Computed values

## orthorhombic Rb2Te2 (Pbam), gap: HSE06, wavelength: 500, thickness: 500
an independent-particle absorption spectrum (r2SCAN+rVV10, shifted to HSE06's gap) results
calculated height of the onset of absorption above the band gap: 0.59 eV
spread of the onset of absorption between polarisations: 1.09 eV
absorption coefficient at 500 nm: 45.13 per μm
limiting solar efficiency of a film 500 nm thick: 13.5 %
refractive index at 500 nm: 3.27
birefringence at 500 nm: 2.136